When the second transition state in the aqueous cleavage of the Si-O bond of Si(OSiH3)2F-OSiH3 (a cluster model of SiO2) by two HF (3 further explicit waters, etchant at 1 mol/L, its parts already together, associative path; at this point: 2 H transfers) is calculated with B3LYP-D4/C-PCM, the length of the Si–O bond to the leaving group is 1.828 Å and the modulus of the imaginary frequency ω<sub>i</sub> is 440 cm^-1. When the product complex of the gas-phase silylation Rh(C2H4)2(acac) + Si2H6 → Rh(C2H4)2(SiH3) + SiH3OC(CH3)(CHC(CH3)(O)) (singlet; acac: acetylacetonate) is calculated with ωB97X-D3(BJ), the silicon–oxygen distance for the bond that the reaction forms is 1.78 Å and the Mayer bond order of the Si–O bond formed in the reaction is 1.55.